DFT results

Task: estimate the B2GP-PLYP-D3(BJ)//ωB97X-D3(BJ) result for gaseous TiF3 (name: titanium trifluoride).
Answer: first vertical ionization energy 9.70 eV

Q: What does transition-state theory on rev-vdW-DF2//r2SCAN+rVV10 give for the reaction [C5H6O2]H* + HfCp(NMe2)3 → [C5H6O2]Hf(C5H5)(NMe2)2* + HNMe2 (HfCp(NMe2)3 = (cyclopentadienyl)tris(dimethylamido)hafnium) at a full inhibitor layer of acetylacetone (enol) (bound by Hacac → C5H7O2* + ½ H2; 2.5 per nm²), less one molecule per cell, on bare (0001) face of ruthenium (at a gas pressure of 10 Pa, in a 1.57 nm² simulation cell) (remark: not checked against measurements; with estimated vibrations)?
A: The common logarithm of the net per-site reaction rate in s⁻¹ at 150 °C, competition from other reactions ignored is 2.1, the common logarithm of the net per-site reaction rate in s⁻¹ at 250 °C, competition from other reactions ignored is 0.3 and the common logarithm of the net per-site reaction rate in s⁻¹ at 350 °C, competition from other reactions ignored is -0.8.